{"compound": "monoclinic HfO2", "space_group": "P21/c", "system": "Sr on Hf's site next to Ti on Hf's site, charge -1, spin 1/2, about C1 symmetry, nucleus: Hf with 7 O at 2.04 to 2.21 Å, 2.16 Å from the atom with the most spin", "method": "DD-PBE0 on HSE06 geometries", "remark": "this charge is never the stable one", "Voronoi atomic spin population ρ [electrons]": -0.006}
{"compound": "4H-SiC", "system": "complex of F substituting for C and vanadium substituting for Si, 4H polytype, charge -1, spin 3/2, on the hexagonal site of Si and the quasi-cubic site of C, about Cs symmetry, nucleus: Si with 4 C at 1.84 to 1.91 Å, 3.17 Å from the atom with the most spin, mean of 2 alike", "method": "r²SCAN on HSE06 geometries", "Voronoi atomic spin population ρ [electrons]": 0.013}